Computed values

formula & space group & method & bulk modulus [GPa] \\
\hline
BaGa$_2$PbO$_6$ & R-3, no. 148 & PBEsol & 98 \\
ZnY2Sc & P4/mmm & PBEsol & 53 \\
Na3H2F & Immm & PBEsol & 30 \\
BaLa$_2$O$_4$ & Fd-3m, no. 227 & PBEsol & 95 \\
SrLu$_2$S$_4$ & Fd-3m, no. 227 & PBEsol & 61 \\
Sr$_3$PBr$_3$ & Pm-3m, no. 221 & PBEsol+D3(BJ)-ATM & 38 \\
La2O2Te & I4/mmm & PET-OMAD-S (machine-learned potential) & 67 \\
CsCuClI & Cmcm, no. 63 & PBEsol & 19 \\
Ru$_2$PtNi & P4mm, no. 99 & MACE-MPA-0 (machine-learned potential) & 229 \\
V$_6$NbMo & Amm2, no. 38 & PBEsol & 203 \\
Zn3Al & Pm-3m & PBEsol & 87 \\
LiBa$_4$AgC$_2$O$_{10}$ & I-42m, no. 121 & HSE06 & 69 \\